DFT results

When Ge1 Li1 Na1 O6 Te1 (R3, rhombohedral) is calculated with PBEsol+D3(BJ) (remark: doubtful: it includes the strain energy of another functional's geometry), the mixing energy relative to Na2GeTeO6 and Li2GeTeO6 in the R3 structure is 18.71 meV/atom.